Simulation summary

According to r2SCAN, rhombohedral Ti3Mo2C2N3 (R3m, rhombohedral) (at 16 GPa) has a D(E) averaged from about 0.2 eV below to about 0.2 eV above E_F of 0.395 states/eV per atom.
According to PBEsol, orthorhombic ZrTaTi2Si4 (Pmmm, orthorhombic) has a D(E) averaged from about 0.2 eV below to about 0.2 eV above E_F of 0.539 states/eV per atom.
According to r2SCAN, Ag8Pb (I4/mmm) (on the lattice of Ag8Ga) has a D(E) averaged from about 0.2 eV below to about 0.2 eV above E_F of 0.220 states/eV per atom.
At the TM level, As2Ga2S3Te3 (R3m) (+1% biaxial strain in the (0001) plane) (remark: doubtful: the average over energy may be far from the value at the Fermi level itself, and can even change the other way) shows a D(E) averaged from about 0.2 eV below to about 0.2 eV above E_F of 0.119 states/eV per atom.
According to optPBE-vdW, trigonal HfPdNiAl (P-3m1, trigonal) has a D(E) averaged from about 0.2 eV below to about 0.2 eV above E_F of 0.567 states/eV per atom.
At the HSE06 level, tetragonal BaZnSb2 (P4/nmm, tetragonal) shows a D(E) averaged from about 0.2 eV below to about 0.2 eV above E_F of 0.119 states/eV per atom.
According to PBEsol, tetragonal Sc4FeZn (P4/mmm, tetragonal) (remark: doubtful: the average over energy may be far from the value at the Fermi level itself, and can even change the other way) has a D(E) averaged from about 0.2 eV below to about 0.2 eV above E_F of 1.024 states/eV per atom.
According to r2SCAN-L, cubic AgAl (P213, cubic) has a D(E) averaged from about 0.2 eV below to about 0.2 eV above E_F of 0.214 states/eV per atom.
According to LDA, NiCo2Ge2 (P4/mbm) (at 20 GPa) has a D(E) averaged from about 0.2 eV below to about 0.2 eV above E_F of 0.623 states/eV per atom.
According to LAK, Hf3Ta3Si4 (Amm2) has a D(E) averaged from about 0.2 eV below to about 0.2 eV above E_F of 0.278 states/eV per atom.
According to LDA, tetragonal Ru4Ir5 (I4/mmm, tetragonal) has a D(E) averaged from about 0.2 eV below to about 0.2 eV above E_F of 0.903 states/eV per atom.
At the HSEsol level, MoCu2 (I4/mmm) shows a D(E) averaged from about 0.2 eV below to about 0.2 eV above E_F of 0.525 states/eV per atom, an avg. Fermi velocity v_F of 6.405 10⁵ m/s, a G_VRH of 70.11 GPa, a Hill Young's modulus E_H of 188.3 GPa, a C11 of 309.5 GPa and a C12 of 141.9 GPa.
At the PBEsol level, tetragonal Li8Ag (I4/mmm, tetragonal) shows a D(E) averaged from about 0.2 eV below to about 0.2 eV above E_F of 0.460 states/eV per atom.
According to PBEsol, Heusler MnCo2Si (+2.4% biaxial strain in the (001) plane) has a D(E) averaged from about 0.2 eV below to about 0.2 eV above E_F of 0.312 states/eV per atom, an avg. Fermi velocity v_F of 5.009 10⁵ m/s, a near-E_F spin polarization of 96.76 %, a largest local spin magnetic moment μ_spin of 2.867 μB, a strain energy of 12.39 meV/atom and an avg. in-plane stress (+ = tension) of 7.525 GPa. Measurements on unstrained MnCo2Si (L21, Fm-3m) find an ordered moment of 3.6 μB (for Mn).
At the AM05 level, tetragonal PdSn3Bi3 (I4mm, tetragonal) shows a D(E) averaged from about 0.2 eV below to about 0.2 eV above E_F of 0.551 states/eV per atom.
According to BEEF-vdW, cubic Rb2NbBr6 (Fm-3m, cubic) has a D(E) averaged from about 0.2 eV below to about 0.2 eV above E_F of 1.303 states/eV per atom.